With r2SCAN, we obtain for YAgGa2Al2 (space group P-3m1, trigonal) a states at the Fermi level per eV per atom of its element (Y 4d) of 0.18, a states at the Fermi level per eV per atom of its element (Ag 4d) of 0.030, a states at the Fermi level per eV per atom of its element (Ga 4s) of 0.067, a states at the Fermi level per eV per atom of its element (Ga 4p) of 0.12 and a states at the Fermi level per eV per atom of its element (Al 3p) of 0.078. Calculations on Ag2TeO4 (space group Pbam, orthorhombic) with r2SCAN yield a states at the Fermi level per eV per atom of its element (Ag 4d) of 0.064, a states at the Fermi level per eV per atom of its element (Te 5s) of 0.001, a states at the Fermi level per eV per atom of its element (Te 5p) of 0.001 and a states at the Fermi level per eV per atom of its element (O 2p) of 0.028. With r2SCAN, we obtain for LaNb2Ru2 (space group I4/mmm, tetragonal) a states at the Fermi level per eV per atom of its element (La 5d) of 0.65, a states at the Fermi level per eV per atom of its element (La 4f) of 0.069, a states at the Fermi level per eV per atom of its element (Nb 4d) of 0.86 and a states at the Fermi level per eV per atom of its element (Ru 4d) of 0.45. Calculations on Hf2ZrIrCu2Al3 (space group Amm2) with r2SCAN yield a states at the Fermi level per eV per atom of its element (Hf 5d) of 1.07, a states at the Fermi level per eV per atom of its element (Zr 4d) of 1.08, a states at the Fermi level per eV per atom of its element (Ir 5d) of 0.42, a states at the Fermi level per eV per atom of its element (Cu 3d) of 0.19 and a states at the Fermi level per eV per atom of its element (Al 3p) of 0.42. Calculations on Ti2NbC2 (space group C2/c, monoclinic) with r2SCAN yield a states at the Fermi level per eV per atom of its element (Ti 3d) of 0.66, a states at the Fermi level per eV per atom of its element (Nb 4d) of 0.62 and a states at the Fermi level per eV per atom of its element (C 2p) of 0.10. Calculations on USe2Br (space group Cmcm) with r²SCAN+rVV10 yield a states at the Fermi level per eV per atom of its element (U 6d) of 0.062, a states at the Fermi level per eV per atom of its element (U 5f) of 0.89, a states at the Fermi level per eV per atom of its element (Se 4p) of 0.21 and a states at the Fermi level per eV per atom of its element (Br 4p) of 0.041. With r2SCAN, we obtain for Ca2RhPt3Al4 (space group P-4m2, tetragonal) a states at the Fermi level per eV per atom of its element (Ca 3d) of 0.28, a states at the Fermi level per eV per atom of its element (Rh 4d) of 0.23, a states at the Fermi level per eV per atom of its element (Pt 5d) of 0.17 and a states at the Fermi level per eV per atom of its element (Al 3p) of 0.41. With r2SCAN, we obtain for Au2CuGa (space group Amm2, orthorhombic) a states at the Fermi level per eV per atom of its element (Au 5d) of 0.078, a states at the Fermi level per eV per atom of its element (Cu 3d) of 0.10, a states at the Fermi level per eV per atom of its element (Ga 4s) of 0.098 and a states at the Fermi level per eV per atom of its element (Ga 4p) of 0.31. Calculations on Sr6TiIr2O12 (space group C2/m) with r2SCAN yield a states at the Fermi level per eV per atom of its element (Sr 4d) of 0.016, a states at the Fermi level per eV per atom of its element (Ti 3d) of 0.072, a states at the Fermi level per eV per atom of its element (Ir 5d) of 0.68 and a states at the Fermi level per eV per atom of its element (O 2p) of 0.076. With r²SCAN+rVV10, we obtain for SrLa5Te6 (space group C2/m, monoclinic) a states at the Fermi level per eV per atom of its element (Sr 4d) of 0.32, a states at the Fermi level per eV per atom of its element (La 5d) of 0.95, a states at the Fermi level per eV per atom of its element (La 4f) of 0.21, a states at the Fermi level per eV per atom of its element (Te 5s) of 0.004 and a states at the Fermi level per eV per atom of its element (Te 5p) of 0.064. With r2SCAN, we obtain for Y2AgZn3Ga4 (space group P-4m2, tetragonal) a states at the Fermi level per eV per atom of its element (Y 4d) of 0.66, a states at the Fermi level per eV per atom of its element (Ag 4d) of 0.074, a states at the Fermi level per eV per atom of its element (Zn 3d) of 0.016, a states at the Fermi level per eV per atom of its element (Ga 4s) of 0.037 and a states at the Fermi level per eV per atom of its element (Ga 4p) of 0.33. With r2SCAN, we obtain for Pd7InP2 (space group I4/mmm) a states at the Fermi level per eV per atom of its element (Pd 4d) of 0.30, a states at the Fermi level per eV per atom of its element (In 5s) of 0.097, a states at the Fermi level per eV per atom of its element (In 5p) of 0.17 and a states at the Fermi level per eV per atom of its element (P 3p) of 0.54.